Calculated properties

RPBE on rescaled r2SCAN geometries gives the complex of two titanium atoms replacing two ruthenium atoms in Ru (ruthenium metal) (space group P6$_3$/mmc) (96-site supercell, 5.06 Å apart, on lattice sites 5.06 Å apart, sharing 1 host neighbour) (remark: the same calculation in r2SCAN missed its lab check on indium's pairs in Cu and Ag) a binding energy (positive if they attract) of -0.008 eV.